First-principles data

* orthorhombic Zr3CuAu5Al3 (#44): DFT-r2SCAN softest optical mode frequency at q = 0 (negative if unstable) 17.64 cm⁻¹
* orthorhombic MgCd2SSe2 (#71): DFT-HSE06 mean atomic volume 21.3 Å³ per atom
* tetragonal Li2Be2PSb (#99): DFT-PBEsol theoretical Eg^dir 0.836 eV
* monoclinic MgAg2SiSe2S2 (#7): AM05 (remark: doubtful) orientationally averaged effective hole mass (harmonic average) 0.980 m₀